formula  space group  case  theory  remark  result  experimental value
gamma-anhydrous calcium sulfate  #181  300 K  DFT (r2SCAN)  -  lattice thermal conductivity (c) 3.8 W/(m K)  CaSO4 (anhydrite, Cmcm): thermal conductivity 5.1 W/(m K)
TiMnRuGa  F-43m  -  r²SCAN+SOC  -  orbital moments (spins along [1 −1 1], Mn) 0.023 μB; orbital moments (spins along [1 −1 1], Ru) 0.006 μB; orbital moments (spins along [110], Ti) -0.008 μB; orbital moments (spins along [110], Mn) 0.022 μB  -
monoclinic K3MoO3(PO4)  #12  300 K  DFT (r2SCAN)  -  four phonon percent of heat carrying phonons scattering 17; tunnelling percent of conductivity 34  -
triclinic CaLaMnSnO6  #1  -  DFT (r2SCAN)  -  Curie Weiss temperature 2.9 K  -
Mg3Rh2Au  Cmmm  -  DFT (r2SCAN)  -  width of hyperbolic range 0.00 eV  -
tsumoite (bismuth monotelluride)  -  mobile electrons  r²SCAN+SOC  The undoped crystal's own electrons and holes change the coefficient by 10 μV/K or more up to 10²⁰ per cm³ at 300 K, up to 10²⁰ at 600 K and up to 10²⁰ at 900 K, and the second set's often at heavier doping and lower temperature too. Those values, of which some even have their sign reversed, hang on the overlap, and on giving electrons and holes the same relaxation time. r2SCAN can close a real gap. HSE06 gives these bands no gap  Seebeck coefficient at 300 K (doping 1e+18 per cm³) 54 μV/K; Seebeck coefficient at 300 K (doping 1e+19 per cm³) 46 μV/K; Seebeck coefficient at 300 K (doping 1e+20 per cm³) -50 μV/K; Seebeck coefficient at 300 K (doping 1e+21 per cm³) -32 μV/K  -
SiAlLaOxNy glass (Si:Al:La = 69:25:6, O:N = 45:55)  -  -  r²SCAN+U with HSE06's shift  a learned potential made the glass  theoretical Tauc gap 4.999 eV; refractive index at 633 nm 1.864  -
rhombohedral Na4CoIr3S8  #166  iridium-193 Mössbauer spectra  DFT (r2SCAN)  -  quadrupole splitting (Ir) 1.74 mm/s; field gradient Vzz (Ir) 10.7 ×10²¹ V/m²; field gradient's asymmetry (Ir) 0.61  -
hexagonal La3CuSiSe7  #173  -  r²SCAN+rVV10 and r²SCAN  -  hole polaron mass 1.6 m_e  -
tetragonal KAuC2  #123  gold-197 Mössbauer spectra  DFT (r2SCAN)  -  quadrupole splitting (Au) -10.60 mm/s; field gradient Vzz (Au) -99.9 ×10²¹ V/m²; field gradient's asymmetry (Au) 0.00  -
orthorhombic FeSe2(010)/hexagonal AcBr3(11-20)  -  -  r²SCAN+rVV10 with HSE06 band edges  -  valence offset (film less substrate) 3.12 eV; conduction offset (film less substrate) -0.25 eV  -
Hf2FeCoIr2In2  P-4m2  -  DFT (r2SCAN)  -  states at Fermi level with spin-orbit coupling 0.31 per eV per atom  -